{"formula": "MoSi2 (molybdenum disilicide)", "sg": "I4/mmm", "case": "diffusion of interstitial In", "xc": "PBEsol on r²SCAN geometries", "remark": "not checked against measurements; may not be converged with the cell's size; a lower, disordered structure isn't counted", "solution energy at the highest saddle (against bulk In) [eV]": 9.18}
{"formula": "W (tungsten)", "sg": "Pm-3n", "case": "diffusion of interstitial Pd", "xc": "PBEsol on r²SCAN geometries", "remark": "not checked against measurements", "solution energy at the highest saddle (against bulk Pd) [eV]": 7.69}
{"formula": "Ta (tantalum)", "sg": "P42/mnm", "case": "diffusion of interstitial Ir", "xc": "optB86b-vdW on r²SCAN geometries", "remark": "not checked against measurements", "solution energy at the highest saddle (against bulk Ir) [eV]": 2.43}
{"formula": "WSi2 (tungsten disilicide)", "sg": "I4/mmm", "case": "diffusion of interstitial Sb", "xc": "PBEsol on r²SCAN geometries", "remark": "not checked against measurements; may not be converged with the cell's size", "solution energy at the highest saddle (against bulk Sb) [eV]": 11.63}
{"formula": "Zr", "sg": "P63/mmc", "case": "Mn migration by the interstitial mechanism", "xc": "PBEsol on r²SCAN geometries", "remark": "not checked against measurements", "solution energy at the highest saddle (against bulk Mn) [eV]": 1.49}